DFT results

SCAN predicts that GePt₂ (P6₃/mmc) has a calculated band gap of 0.00 eV.

PET-OMat-S (machine-learned potential) predicts that MoO₆W (P4/mmm) has a shear modulus (Hill average) of 127.5 GPa, a Young's modulus (Hill average) of 317.1 GPa, an elastic constant C11 of 561.9 GPa, an elastic constant C12 of 29.42 GPa, an elastic constant C13 of 28.07 GPa and an elastic constant C33 of 561.5 GPa.

PBEsol predicts that GeHf₂O₈Si (Pm) (cell parameters taken from Hf₂SnSiO₈) has a mean distance to the nearest neighbour of 1.935 Å and a mean distance from the Ge site to its 6 nearest neighbours of 1.974 Å.

GW (G₀W₀@PBE) predicts that AlBiLaO₆Sc (R3) ([11-20], [1-100] shear strain component = +5.4%) has a calculated smallest direct gap of 3.713 eV.